First-principles data

Formula & Space group & Case & Functional & Result \\
\hline
zinc-blende CdSe & F-43m & interstitial P & r²SCAN, against HSE06's band edges & position of the defect's donor level below E_CBM 0.36 eV; acceptor charge transition level referenced to the VBM 1.39 eV; deepest defect energy level (above the VBM or below the CBM, whichever is closer) 0.44 eV \\
(11-1)-oriented Sc5Ge2 surface & No. 15 & - & r²SCAN+rVV10 & surface energy 1.51 J m-2 \\
Mg3AgAu6 & No. 11 & - & DFT (r2SCAN) & net magnetic moment μ 0.00 Bohr magnetons per atom \\
BaNi3As2 & C2/m & (010) surface & the study of adsorption in HSE06 (starting from r²SCAN's structures) & E_ads of CO (HSE06) -1.817 eV \\
InSbSe & No. 6 & - & r²SCAN+rVV10 & formation energy per atom -0.41 eV/atom \\
Li3Cu4 & No. 146 & - & DFT (r2SCAN) & calculated density 5.32 g/cm3; energy above the lowest-energy combination of other phases 41 meV/atom; E_coh 2.90 eV/atom; density of states at the Fermi energy 0.28 per eV per atom \\
(131)-oriented Nb7B6C3 surface & No. 65 & - & DFT (r2SCAN) & vacuum work function 4.00 eV \\
(100)-oriented OsPdSb6 surface & No. 12 & - & r²SCAN+rVV10 & vacuum work function 4.61 eV \\
Al5Sb3Te3 & Pmm2 & - & the study of doping limits (r²SCAN+rVV10, against HSE06's band edges) & E_C − E_F at the n-type doping limit 0.25 eV; p-type pinning energy relative to the VBM -0.03 eV; minimum of the electron and hole doping limits -0.03 eV \\
Sc8OsAu2 & No. 12 & - & r²SCANh & computed bandgap 0.00 eV \\
yttrium tritelluride & No. 63 & - & r²SCAN+rVV10 & barrier height for layer gliding 4.05 meV/Å²; sliding barrier ΔE_slide (larger value if there are two inequivalent gaps) 4.05 meV/Å² \\
RhPt & No. 166 & - & DFT (r2SCAN) & formation energy per atom 0.00 eV/atom \\